| formula | symmetry | system | theory | result |
|---|---|---|---|---|
| Mg2 N2 Sr1 | P-3m1, no. 164 | electrons | r2SCAN + SOC | Seebeck coefficient at 300 K (doping 1e+18 per cm³) -487 μV/K; Seebeck coefficient at 300 K (doping 1e+19 per cm³) -304 μV/K; Seebeck coefficient at 300 K (doping 1e+20 per cm³) -150 μV/K; Seebeck coefficient at 300 K (doping 1e+21 per cm³) -45 μV/K |
| Ba6Mg7F26 | Immm | electrons | HSE06 + SOC | Seebeck coefficient at 300 K (doping 1e+18 per cm³) -405 μV/K; Seebeck coefficient at 300 K (doping 1e+19 per cm³) -214 μV/K; Seebeck coefficient at 300 K (doping 1e+20 per cm³) -69 μV/K |